Calculated properties

TiTaOs2 [P4/mmm] by PBE -> formation energy from the elements -0.47 eV/atom
hexagonal MoTe [P6<sub>3</sub>/m] by r²SCAN+rVV10 -> formation energy from the elements -0.24 eV/atom
hexagonal MnPdGa [P6<sub>3</sub>/mmc] by r2SCAN -> formation energy from the elements -0.49 eV/atom
Rb4ScCr2F12 [Imma] by r²SCAN+U -> formation energy from the elements -3.30 eV/atom
triclinic HSi<sub>2</sub>O<sub>3</sub>Cl [P1] by optB86b-vdW -> formation energy from the elements -2.08 eV/atom
orthorhombic sodium tetrachloroferrate [Cmc2<sub>1</sub>] by r²SCAN+U+rVV10 -> formation energy from the elements -1.32 eV/atom
rhombohedral Ac<sub>8</sub>Co<sub>7</sub>TeO<sub>24</sub> [R-3] by r²SCAN+U -> formation energy from the elements -2.58 eV/atom
triclinic MgSO<sub>3</sub>·5H<sub>2</sub>O [P1] by r2SCAN -> formation energy from the elements -1.29 eV/atom
hexagonal Hf<sub>3</sub>Zr<sub>2</sub>Sn<sub>3</sub>B [P6<sub>3</sub>/mcm] by r2SCAN -> formation energy from the elements -0.65 eV/atom
monoclinic SbCH<sub>2</sub>Cl<sub>3</sub> [P2<sub>1</sub>/m] by r²SCAN+D4 -> formation energy from the elements -0.50 eV/atom
monoclinic K<sub>4</sub>CrAgAs<sub>3</sub> [P2<sub>1</sub>/m] by r2SCAN -> formation energy from the elements -0.47 eV/atom
Ca2MnAlAsO3 [P4/nmm] by r2SCAN -> formation energy from the elements -2.52 eV/atom
orthorhombic NiFeBr<sub>2</sub>Cl<sub>2</sub> [Imma] by r²SCAN+U -> formation energy from the elements -0.93 eV/atom
tetragonal Mn<sub>12</sub>Ge<sub>4</sub>N<sub>3</sub> [P4/m] by r2SCAN -> formation energy from the elements -0.34 eV/atom
orthorhombic YbMgGe [Pnma] by r2SCAN -> formation energy from the elements -0.66 eV/atom
monoclinic K<sub>2</sub>(HF)<sub>3</sub>(HF<sub>2</sub>)F·H<sub>2</sub>O [C2/m] by r²SCAN+rVV10 -> formation energy from the elements -1.95 eV/atom